DFT results

Scandium on the hafnium site complexed with fluorine on the oxygen site in HfZrO4 (Pc, #7) (polar orthorhombic phase, Hf and Zr in alternate (001) planes, charge 0, on the O site with 2 Hf at 2.04 to 2.13 Å and 1 Zr at 2.17 Å, atom: Hf with 6 O at 2.02 to 2.23 Å and 1 F at 2.25 Å, 2.3 Å from the defect) was studied in HSE06 ΔSCF on r2SCAN geometries (remark: such values missed their lab check, which had only other elements; the frozen core may make Hf's shifts 10 to 20% too large), where its ΔBE(Hf 4f) vs. defect-free bulk equals 0.21 eV. A Hf atom (bonded to 1 H at 1.90 Å and 7 O at 2.02 to 2.54 Å; bonded to the added H; 0.8 Å into the orthorhombic Hf0.5Zr0.5O2 from the interface) at an O vacancy with added 2 H (charge 0; 0.9 Å into the orthorhombic Hf0.5Zr0.5O2 from the interface) in a stack of layer of (100)-oriented o-Hf0.5Zr0.5O2 with an amorphous SiO2 underlayer was studied in PBEsol ΔSCF on HSE06 geometries (remark: atoms' shifts narrowly missed their lab check; one small model of the interface; the alloy is an ordered stand-in; the frozen core made Hf's shifts 21% too large in test molecules), where its Hf 4f core-level shift from the average line within undefected orthorhombic-phase Hf0.5Zr0.5O2 equals 0.30 eV, its ground-state part of the Hf 4f core-level binding-energy shift vs. the average line in pristine orthorhombic Hf0.5Zr0.5O2 equals 0.27 eV and its Hf 4f final-state shift relative to the mean line of the defect-free orthorhombic Hf0.5Zr0.5O2 interior equals 0.03 eV. Within r2SCAN ΔSCF on HSE06 geometries, a Hf atom (bonded to 6 O at 2.07 to 2.53 Å and 1 Hf at 3.24 Å; 1.7 Å from the defect's centre; 1.4 Å into the monoclinic HfO2 from the interface) at an O vacancy (charge 0; 0.7 Å into the monoclinic HfO2 from the interface) in a stack of m-HfO2(001) on a-SiO2 (remark: atoms' shifts narrowly missed their lab check; one small model of the interface; the frozen core made Hf's shifts 21% too large in test molecules) is found to have a XPS binding-energy shift of Hf 4f from the same atom's defect-free value of -0.55 eV. A Hf atom (bonded to 6 O at 2.04 to 2.20 Å; 2.4 Å from the defect's centre; 1.3 Å into the amorphous HfO2 from the interface) at an O vacancy (charge 0; 0.7 Å into the amorphous In3GaZn2O8 from the interface) in a stack of amorphous HfO2 on amorphous In3GaZn2O8 was studied in r2SCAN ΔSCF on HSE06 geometries (remark: atoms' shifts narrowly missed their lab check; one small model of the interface; the frozen core made Hf's shifts 21% too large in test molecules), where its Hf 4f CLS vs. mean BE inside defect-free a-HfO2 equals -0.16 eV.